Task: estimate the GGA-PBEsol result for chlorine at the tellurium position (Cl_Te) (next to 5 Pb and 1 Sn) in Pb6SnTe7 (No. 148) (1 out of 14) (remark: doubtful).
Answer: substitution energy -0.69 eV

Q: What does r2SCAN+D3(BJ) give for a neutral copper-on-hafnium antisite defect (Cu_Hf) in Cu2HfSe3 (No. 11) (supercell size: 24 atoms) (remark: doubtful: the moment doesn't fit the electron count, so bands are partly filled on this k-mesh)?
A: The total spin moment ms of the cell is 0.555 Bohr magnetons and the maximum site-projected spin moment is 0.046 Bohr magnetons.

Task: estimate the GGA-PBEsol result for a ThCr2Si2-type LaCo2P2(101) slab (d_slab = 7.1 Å).
Answer: avg. NN distance rNN 2.307 Å, film thickness (nucleus to nucleus) 5.960 Å and shortest nearest-neighbor distance 2.110 Å

Task: estimate the GGA-PBEsol result for Li2MgZrSe4 (P2/m).
Answer: vt (polycrystal) 2.555 km s⁻¹ and elastic Debye temperature θD 310.8 K

Q: What does HSE give for a neutral palladium vacancy (V_Pd) in CsPdTe (No. 12) (relative to the pure elements, supercell of 36 atoms) (remark: doubtful: it includes the strain energy of another functional's geometry)?
A: The E_form is 0.88 eV.

Q: What does r²SCAN give for a MoIr5Al4(101) slab (No. 123) (d_slab = 8.6 Å)?
A: The avg. NN distance rNN is 2.511 Å, the film thickness (nucleus to nucleus) is 8.275 Å and the shortest nearest-neighbor distance is 2.441 Å.

Task: estimate the r2SCAN+rVV10 result for the neutral lanthanum self-interstitial (La_i) in Ba4La3YTe8 (No. 166) (supercell size: 32 atoms).
Answer: density of electronic states g(E) within roughly 0.4 eV on either side of the Fermi level 0.530 states/eV per atom

Q: What does GGA-PBEsol give for germanium at the silicon position (Ge_Si) in chalcopyrite zinc silicon diarsenide (No. 122) (1 out of 8)?
A: The substitution energy is 0.19 eV.